Calculated properties

A Cl–Li defect pair (Cl_O–Li_Ga) in monoclinic gallium oxide (charge 0, spin 1/2, on the Ga site with 4 O at a mean 1.84 Å and the O site with 3 Ga at a mean 1.91 Å, about C1 symmetry, nucleus: Ga with 4 O at 1.82 to 1.89 Å, 1.89 Å from the atom with the most spin) was studied in r2SCAN on HSE06 geometries, where its e²qQ/h for ⁶⁹Ga equals -22.6 MHz and its Voronoi atomic spin population ρ equals -0.006 electrons.
An In–Mn defect pair (In_Ga–Mn_Ga) in wurtzite gallium nitride (charge +2, spin 1, about C1 symmetry, nucleus: Ga with 4 N at 1.92 to 2.03 Å, 3.19 Å from the atom with the most spin) was studied in r2SCAN on HSE06 geometries, where its e²qQ/h for ⁶⁹Ga equals 26.6 MHz and its Voronoi atomic spin population ρ equals 0.009 electrons.
A Ga–Y defect pair (Ga_Al–Y_Al) in corundum (alumina) (charge -1, spin 1/2, about C1 symmetry, nucleus: Ga with 4 O at 1.88 to 2.23 Å, part of the defect and with the most spin) was studied in DD-PBE0 on HSE06 geometries (remark: this charge is never the stable one; the sign means little, as η is near 1), where its e²qQ/h for ⁶⁹Ga equals 30.0 MHz.
Within r2SCAN on HSE06 geometries, Al on Zr's site next to Ga on Hf's site in HfZrO4 (space group Pc) (polar orthorhombic phase, Hf and Zr in alternate (001) planes, charge -1, spin 1/2, about C1 symmetry, nucleus: Ga with 5 O at 1.92 to 2.12 Å, part of the defect, 2.31 Å from the atom with the most spin) (remark: this charge is never the stable one) is found to have an e²qQ/h for ⁶⁹Ga of 33.7 MHz and a Voronoi atomic spin population ρ of -0.004 electrons.
Within r2SCAN on HSE06 geometries, a C–Ga defect pair (C_Si–Ga_Si) in 4H-silicon carbide (4H polytype, charge 0, spin 1/2, on the hexagonal site of Si and the quasi-cubic site of Si, about Cs symmetry, nucleus: Ga with 4 C at 1.97 to 2.20 Å, part of the defect, 2.2 Å from the atom with the most spin) is found to have an e²qQ/h for ⁶⁹Ga of 52.1 MHz and a Voronoi atomic spin population ρ of 0.044 electrons.